{"compound": "Heusler Fe₂MnSi", "method": "WC", "mean density of states in a window of roughly ±0.2 eV centred on EF [states/eV per atom]": 1.007, "avg. Fermi velocity vF [10⁵ m/s]": 1.285, "spin polarization near EF [%]": 97.97, "highest spin moment of any atom [μB]": 2.355}
{"compound": "GaIn₂SeS₃", "space_group": "P3m1, No. 156", "system": "+3% strain applied along the [112̄0] axis", "method": "rev-vdW-DF2", "mean density of states in a window of roughly ±0.2 eV centred on EF [states/eV per atom]": 0.427, "E_strained − E_unstrained [meV atom⁻¹]": 1.431, "uniaxial stress (tension positive) [GPa]": 0.830}
{"compound": "Hg₄PTe₂Br", "space_group": "Pmm2, No. 25", "method": "PBEsol", "mean density of states in a window of roughly ±0.2 eV centred on EF [states/eV per atom]": 0.012}
{"compound": "AlBNAs", "space_group": "P3m1, No. 156", "system": "in the unit cell of AlBNP", "method": "rVV10", "remark": "doubtful", "mean density of states in a window of roughly ±0.2 eV centred on EF [states/eV per atom]": 0.219}
{"compound": "Ta2CSi", "space_group": "R-3m", "method": "optB86b-vdW", "mean density of states in a window of roughly ±0.2 eV centred on EF [states/eV per atom]": 0.646, "avg. Fermi velocity vF [10⁵ m/s]": 5.241}
{"compound": "AlCuLa₂", "space_group": "P4/mmm, No. 123", "system": "uniaxially strained by -1.5% along [001], zero transverse strain", "method": "vdW-DF-cx", "mean density of states in a window of roughly ±0.2 eV centred on EF [states/eV per atom]": 0.873, "avg. Fermi velocity vF [10⁵ m/s]": 3.251, "E_strained − E_unstrained [meV atom⁻¹]": 1.455, "uniaxial stress (tension positive) [GPa]": -1.320}
{"compound": "NbSrO₃", "space_group": "P4/mbm, No. 127", "system": "+0.8% strain applied along the [001] axis", "method": "r²SCAN", "mean density of states in a window of roughly ±0.2 eV centred on EF [states/eV per atom]": 0.249}
{"compound": "ordered Nb₀.₂₅Ta₀.₇₅", "space_group": "Cmmm, No. 65", "method": "WC", "mean density of states in a window of roughly ±0.2 eV centred on EF [states/eV per atom]": 1.421, "avg. Fermi velocity vF [10⁵ m/s]": 4.567}
{"compound": "Al₃Ag", "space_group": "P4/mmm, No. 123", "method": "PBEsol", "mean density of states in a window of roughly ±0.2 eV centred on EF [states/eV per atom]": 0.345}
{"compound": "ScAg2", "space_group": "I4/mmm", "method": "WC", "mean density of states in a window of roughly ±0.2 eV centred on EF [states/eV per atom]": 0.421, "avg. Fermi velocity vF [10⁵ m/s]": 5.015}
{"compound": "ThNi2H2", "space_group": "P6/mmm", "method": "LDA", "mean density of states in a window of roughly ±0.2 eV centred on EF [states/eV per atom]": 0.496}
{"compound": "VTaO4", "space_group": "Cmmm", "system": "+2.4% uniaxial strain along [001], other dimensions held", "method": "PBE", "remark": "doubtful: the average over energy may be far from the value at the Fermi level itself, and can even change the other way", "mean density of states in a window of roughly ±0.2 eV centred on EF [states/eV per atom]": 0.584}
{"compound": "Mg₂AuNi", "space_group": "P4/mmm, No. 123", "system": "+0.5% biaxial strain parallel to (110)", "method": "optB86b-vdW", "mean density of states in a window of roughly ±0.2 eV centred on EF [states/eV per atom]": 0.459, "avg. Fermi velocity vF [10⁵ m/s]": 6.772}
{"compound": "Sn₂VS₆", "system": "atomically thin sheet", "method": "PBE", "remark": "doubtful", "mean density of states in a window of roughly ±0.2 eV centred on EF [states/eV per atom]": 0.422}
{"compound": "ReWS₃Se", "system": "atomically thin sheet", "method": "rev-vdW-DF2", "mean density of states in a window of roughly ±0.2 eV centred on EF [states/eV per atom]": 0.521}
{"compound": "α-WB", "space_group": "I41/amd", "method": "rev-vdW-DF2", "mean density of states in a window of roughly ±0.2 eV centred on EF [states/eV per atom]": 0.306}
{"compound": "SrRuS3", "space_group": "Pm-3m", "method": "MS2", "mean density of states in a window of roughly ±0.2 eV centred on EF [states/eV per atom]": 0.583, "spin polarization near EF [%]": -60.88, "highest spin moment of any atom [μB]": 1.511}
{"compound": "SnMo₂WTe₈", "system": "atomically thin sheet", "method": "rev-vdW-DF2", "mean density of states in a window of roughly ±0.2 eV centred on EF [states/eV per atom]": 0.440}
{"compound": "AlGa₂Sb₃", "space_group": "C2/m, No. 12", "method": "r²SCAN", "mean density of states in a window of roughly ±0.2 eV centred on EF [states/eV per atom]": 0.331}
{"compound": "GeC", "space_group": "Cm, No. 8", "method": "PBE", "mean density of states in a window of roughly ±0.2 eV centred on EF [states/eV per atom]": 0.153}
{"compound": "GeSi₂C₂Sn", "space_group": "Imm2, No. 44", "system": "+1.5% biaxial strain parallel to (010)", "method": "r²SCAN", "mean density of states in a window of roughly ±0.2 eV centred on EF [states/eV per atom]": 0.237, "mean in-plane stress σ∥ (positive = tensile) [GPa]": 3.943}
{"compound": "TiNbCo4", "space_group": "F-43m", "method": "r²SCAN", "mean density of states in a window of roughly ±0.2 eV centred on EF [states/eV per atom]": 1.084, "spin polarization near EF [%]": 30.17}
{"compound": "NbMo2CN2", "space_group": "P3m1", "method": "r²SCAN", "mean density of states in a window of roughly ±0.2 eV centred on EF [states/eV per atom]": 0.317}
{"compound": "Co₄Nb₂TaTi", "space_group": "Amm2, No. 38", "system": "-1.6% strain applied along the [001] axis", "method": "PBE", "mean density of states in a window of roughly ±0.2 eV centred on EF [states/eV per atom]": 0.891}